{"compound": "tin(II) oxide (SnO)", "space_group": "P4/nmm, #129", "system": "brittle cleavage parallel to the (001) crystallographic plane, litharge structure", "method": "r2SCAN+rVV10", "remark": "this method missed its lab check; leaves out plastic flow and lattice trapping", "ideally brittle (Griffith) mode I toughness, minimised over crack front orientation [MPa m^0.5]": 0.148, "highest mode-I Griffith critical stress intensity K_G among all crack-front directions [MPa m^0.5]": 0.153}
{"compound": "rhodium monosilicide (RhSi)", "space_group": "P2_13, #198", "system": "brittle cleavage parallel to the (100) crystallographic plane, B20-type structure", "method": "r2SCAN", "remark": "this method missed its lab check; leaves out plastic flow and lattice trapping", "Griffith critical stress intensity factor K_Ic [MPa m^0.5]": 0.92}
{"compound": "VAl3", "space_group": "I4/mmm", "system": "cleavage on the (100) plane, D022 structure", "method": "r2SCAN", "remark": "this method missed its lab check; r2SCAN probably overstates the clean faces' magnetism; leaves out plastic flow and lattice trapping", "ideally brittle (Griffith) mode I toughness, minimised over crack front orientation [MPa m^0.5]": 1.01, "highest mode-I Griffith critical stress intensity K_G among all crack-front directions [MPa m^0.5]": 1.02}